Simulation summary

| compound | case | theory | remark | segregation energy from its most stable site in bulk Mo (negative if bound) (most stable site) [eV] |
|---|---|---|---|---|
| phosphorus in the core of the Σ = 19 (116)[1-10] symmetric tilt CSL boundary in bcc molybdenum | solute coverage 1.63 atoms/nm² | r2SCAN | this method missed its lab check | -2.52 |